{"formula": "rutile (TiO2)", "case": "Os atom occupying a Ti lattice site, charge +2, spin 1, about C2h symmetry, nucleus: Ti with 6 O at 1.90 to 2.10 Å, 3.65 Å from the atom with the most spin, mean of 2 alike", "xc": "HSE06 hybrid DFT", "remark": "hardly checked against measurements for such a metal", "principal value of A(⁴⁷Ti) with the smallest magnitude [MHz]": -1.30, "⁴⁷Ti principal hyperfine coupling constant (intermediate in magnitude) [MHz]": -1.31, "largest-magnitude principal value of the ⁴⁷Ti hyperfine tensor [MHz]": -2.16, "a_iso^core(⁴⁷Ti) [MHz]": 0.23}